First-principles data

Crystal & Symmetry & System & Functional & Remark & Calculated minimum direct band gap [eV] \\
\hline
AlCdCuS3 & #8 & - & DFT-r2SCAN & - & 1.093 \\
BiZn4CsAs2 & #123 & 1 GPa & DFT-HSE06 & doubtful & 0.213 \\
TeBr3 & #8 & 2 GPa & rVV10 & - & 1.867 \\
Zn2SSe & P3m1 & +1% biaxial strain in the (0001) plane & DD-RSH-CAM & - & 3.118 \\